- HfZrTaSe6 (space group R3), sheet, 1 layer: r2SCAN+D3(BJ) nearest-neighbor distance averaged over all atoms 2.623 Å, thickness d from the bottommost to the topmost atom 3.188 Å, unit cell dimension a 6.355 Å
- Sc4Ge2Sb (space group I-42d, tetragonal), arsenic on the antimony site, 1 in 4: r2SCAN+SOC (remark: doubtful: it includes the strain energy of another functional's geometry) energy of substitution -0.85 eV
- Ba3AlSb2SO8 (space group P-1), close pair: SG4 (remark: doubtful: it includes the strain energy of another functional's geometry) pair interaction energy E_int (negative values indicate attraction) -0.660 eV
- Sc2CoAs (space group Amm2): HSE06 average DOS within approximately ±0.2 eV of the Fermi level 0.188 states/eV per atom, mean Fermi speed 2.575 10⁵ m/s
- Au3Hf2 (space group I4/mmm, tetragonal), (110) face, 4.9 Å film: r2SCAN WF 4.33 eV
- Hg6MgTe7 (space group Cm, monoclinic): HSE06 calculated highest occupied to lowest unoccupied eigenvalue gap 0.181 eV
- MoNbS3Se, arsenic on the selenium site in a sheet, 1 in 6: r2SCAN+SOC (remark: doubtful) WF 5.88 eV
- CdMgSSe (space group Cm, monoclinic), neutral antisite selenium on the sulfur sublattice (next to 2 Cd and 2 Mg), 36-atom cell: r2SCANh calculated largest eigenvalue gap in the neighborhood of the Fermi level 2.749 eV, calculated highest occupied to lowest unoccupied eigenvalue gap 2.749 eV